Calculated properties

DFT (PBEsol) gives CaCu5-type YCo5 a mean density of states in a window of roughly ±0.2 eV centred on E_F of 1.581 states/eV per atom, a spin polarization near E_F of -75.99 % and a maximum local spin moment of 1.456 Bohr magnetons. In the lab, it shows an ordered moment of 1.72 μB (CaCu5 type, for Co, 3g site, neutron diffraction).
PET-OMat-S (machine-learned potential) gives CuAu-I ordered InGaAs2 [P-4m2] (+2% uniaxial strain along [110]) (remark: without LO-TO splitting) a highest optical phonon frequency at Γ of 226 cm-1.